| Crystal | Space group | Case | Functional | Remark | Result | experiment |
|---|---|---|---|---|---|---|
| aluminium phosphide | P4₂/mnm | +3% biaxial strain in the (100) plane | DFT (LDA) | doubtful | static dielectric constant 11 | unstrained AlP (zincblende, F-43m): static permittivity 9.9 |
| SiWCN | P3m1 | - | DFT (PBEsol) | - | elastic Debye temperature 557.6 K | - |
| TlGa4AlP6 | P3m1 | - | DFT (PBEsol) | doubtful | mean electronic relative permittivity 11.27; long-wavelength refractive index (mean over directions) 3.358 | - |
| Sc₆Ga₂C | Fm3̄m | on the lattice of Sc6Ga2O | BLYP | - | theoretical band gap 0.0 eV | - |
| ZnAl₆SnN₈ | P4̄2m | - | mBJ | - | theoretical band gap 2.7 eV | - |
| TaNi₂In | Fm3̄m | - | hybrid DFT (HSE06) | - | bulk modulus 192 GPa | - |
| Zr₂Sn | P6₃/mmc | - | DFT (r2SCAN) | - | Drude plasma energy (mean over directions) 1.590 eV; Drude plasma energy (along c) 2.189 eV; resistivity times mean free path, ρλ (mean over directions) 69.35 10⁻¹⁶ Ω m²; resistivity times mean free path, ρλ (along c) 38.81 10⁻¹⁶ Ω m² | - |
| La₂Zn₂I | P6̄m2 | - | DFT (r2SCAN) | - | density 6.208 g/cm³; mean distance to the nearest neighbour 2.985 Å; lattice constant a 4.423 Å; lattice constant c 8.455 Å; mean distance from the Zn site to its 3 nearest neighbours 2.553 Å | - |